DFT results

Formula, Case, Method, Remark, Electric quadrupole coupling constant C_Q of the O-17 nucleus [MHz]
amorphous In-Ga oxide (In:Ga = 1:5), "O atom (bonded to 1 In and 2 Ga; 3.87 Å from the defect) at interstitial H (charge -1; as H on metal; nearest metals Ga at 1.5 Å, Ga at 2.7 Å, Ga at 2.9 Å, In at 3.2 Å and Ga at 3.3 Å)", LAK on r²SCAN geometries, such values missed their lab check; a learned potential made the glass; usually not the lowest form at this charge; includes a lasting rearrangement of the glass, 4.77